TiN(001)/a-ZrO₂/TiN(001) stack with 5.2 additional O atoms per nm², heterointerface 2 by DFT-PBEsol (remark: one small model of the interface; the same calculation in HSE06 failed its lab check on electron barriers) => valence band offset between the electrode Fermi level and the oxide VBM 2.09 eV